Calculated properties

Formula & Symmetry & Functional & Result & experiment \\
\hline
Ag1 Cu1 Ti1 & I4mm, no. 107 & DFT-r2SCAN & mass density 8.061 g/cm³; average distance from each atom to its closest neighbor 2.665 Å; lattice parameter a 3.243 Å; lattice parameter c 8.589 Å; mean bond length between the Ti site and its 10 nearest neighbours 2.741 Å & - \\
S3 Se3 Sn2 V1 & R3, no. 146 & r2SCAN+D3(BJ) & mass density 4.971 g/cm³; average distance from each atom to its closest neighbor 2.473 Å; lattice parameter a 6.408 Å; lattice parameter c 17.51 Å; mean bond length between the V site and its 3 nearest neighbours 2.263 Å & - \\
TiSe$_2$ (titanium(IV) selenide) & Fd$\bar{3}$m, no. 227 & DFT-r2SCAN & mass density 5.045 g/cm³; average distance from each atom to its closest neighbor 2.561 Å; lattice parameter a 10.27 Å; mean bond length between the Se site and its 3 nearest neighbours 2.561 Å & TiSe2 (hexagonal, P-3m1): density 5.26 g/cm³ \\
Ta5Mo2 & R-3m & DFT-r2SCAN & mass density 15.09 g/cm³; average distance from each atom to its closest neighbor 2.728 Å; lattice parameter a 4.624 Å; lattice parameter c 19.56 Å; mean bond length between the Mo site and its 8 nearest neighbours 2.792 Å & - \\
Nb$_2$GaC (niobium gallium carbide) & R3m, no. 160 & DFT-r2SCAN & mass density 7.706 g/cm³; average distance from each atom to its closest neighbor 2.343 Å; lattice parameter a 3.115 Å; lattice parameter c 20.58 Å; mean bond length between the Nb site and its 3 nearest neighbours 2.184 Å & Nb2GaC (P63/mmc): density 7.73 g/cm³ (theoretical density from lattice parameters) \\
Ge2 Ni3 Pt3 Si1 & P$\bar{6}$2m, no. 189 & DFT-r2SCAN & mass density 13.03 g/cm³; average distance from each atom to its closest neighbor 2.376 Å; lattice parameter a 6.245 Å; lattice parameter c 3.527 Å; mean bond length between the Pt site and its 11 nearest neighbours 2.696 Å & - \\
Ge1 Sb1 Zn1 & P$\bar{3}$m1, no. 164 & DFT-r2SCAN & mass density 5.360 g/cm³; average distance from each atom to its closest neighbor 2.579 Å; lattice parameter a 4.396 Å; lattice parameter c 9.617 Å; mean bond length between the Zn site and its 4 nearest neighbours 2.682 Å & - \\
Cl5 Cs2 S1 Ta1 & I4mm, no. 107 & DFT-r2SCAN & mass density 3.837 g/cm³; average distance from each atom to its closest neighbor 2.659 Å; lattice parameter a 7.277 Å; lattice parameter c 10.72 Å; mean bond length between the Cs site and its 12 nearest neighbours 3.696 Å & - \\